Calculated properties

Formula	Symmetry	Case	Method	Remark	Substitution energy E_sub [eV]
LaIrSi₃	#107	barium incorporated on the lanthanum sublattice, 1 out of 5	GGA-PBE	-	1.53
ordered Ta₀.₂₅Nb₀.₇₅Se₂	#10	antimony incorporated on the niobium sublattice (site 1 of 2), 1 out of 6	GGA-PBE	doubtful: it includes the strain energy of another functional's geometry	1.86